First-principles data

Within DFT-r2SCAN, an SnS-type monolayer of PbSnTe2 (Sn and Te above, Pb and Te below) (uniform polarization reversal at fixed lattice) (remark: not checked against measurements) is found to have a switching barrier E_b of 8.28 meV per 4-atom cell.

Within HSE06 on r²SCAN+rVV10 geometries, an SnS-type monolayer of SiGeSeTe (Si and Se above, Ge and Te below) (uniform polarization reversal at fixed lattice) (remark: not checked against measurements; not at this method's own saddle) is found to have a switching barrier E_b of 533.84 meV per 4-atom cell.

an SnS-type monolayer of Si2STe (Si and S above, Si and Te below) (uniform polarization reversal at fixed lattice) was studied in DFT (LDA) (remark: not checked against measurements; the gap closes away from the polar form, so it's sensitive to the k-mesh), where its switching barrier E_b equals 132.91 meV per 4-atom cell.

Within DFT (LDA), single-layer SnS-type PbSnS2 with upper Sn/S and lower Pb/S atoms (fixed-lattice uniform reversal) (remark: not checked against measurements) is found to have a switching barrier E_b of 1.00 meV per 4-atom cell.